NiWO4 in P2/c
functional: derived from Berry phases for the Born charges (r2SCAN)
largest principal Born charge of W: 8.03 e

hübnerite (MnWO4)
functional: derived from Berry phases for the Born charges (r2SCAN+U)
largest principal Born charge of W: 7.42 e

Y3WO7 in Cmcm, orthorhombic
functional: derived from Berry phases for the Born charges (r2SCAN+U)
largest principal Born charge of W: 7.20 e